Task: estimate the r2SCAN+rVV10 result for Br1 Cu2 I1 [I-42d].
Answer: formation energy -0.2 eV per atom

Q: What does r²SCAN give for Y2Zr2O7 [Fd-3m]?
A: The formation energy is -3.8 eV per atom.
In experiments on Y2Zr2O7 (Fm-3m), the formation enthalpy is -985.18 kcal/mol (298 K).

Q: What does r2SCAN+U+rVV10 give for Cu2Ti3O8 [C2/m]?
A: The largest atomic moment is 0.71 μB, the magnetisation is 0.00 T and the lead of parallel spins over the best other order is -5 meV per magnetic atom.

Task: estimate the r²SCAN result for B2 TiOs [Pm-3m].
Answer: formation energy -0.8 eV per atom

Q: What does r²SCAN give for Ir8 K1 O48 Sr15 Ta8 [R3]?
A: The volume is 13 Å³ per atom.

Task: estimate the r²SCAN result for BiRuS [P21/c].
Answer: density 9.61 g/cm³, energy above competing phases -8 meV/atom and cohesive energy 4.20 eV/atom

Q: What does r2SCAN+rVV10 give for Bi2 Hf1 O12 Sr2 Ta2 [Pc]?
A: The calculated band gap is 2.8 eV.

Task: estimate the HSEsol result for B4 W1 Y1 [Pbam].
Answer: calculated band gap 0.4 eV